crystal; space group; theory; result
monoclinic Mg5Ti13O30; Cm; HSE06; size of the largest magnetic moment inside any titanium atomic sphere 0.65 μB
orthorhombic CaVSi4O11; Pna2_1; HSE06; "size of the largest magnetic moment inside any vanadium atomic sphere 0.70 μB; size of the largest magnetic moment inside any oxygen atomic sphere 0.11 μB"